[r2SCAN meta-GGA] orthorhombic LaAg3Au (Imm2, #44): average bond length from Ag to its 9 closest atoms = 3.009 Å